At the r²SCAN on HSE06 geometries level, rhodium at an interstitial site in α-aluminum oxide (R-3c) (charge +2, spin 1/2, about Ci symmetry, nucleus: O with 4 Al at 1.85 to 1.98 Å, 4.67 Å from the atom with the most spin, mean of 2 alike) shows a ¹⁷O CQ of 2.17 MHz and a N↑ − N↓ in the atom's Voronoi cell of 0.005 electrons.